Computed values

Calculations on the monoclinic PbK$_{2}$SiTe$_{4}$ (010) surface (space group C2/m, no. 12) (thickness t = 6.3 Å) with GGA-PBE yield an electron affinity of 3.34 eV. Calculations on the layered NbLiO$_{2}$ (11$\bar{2}$0) surface (thickness t = 4.3 Å) with r2SCAN+D3(BJ)-ATM yield an electron affinity of 2.75 eV.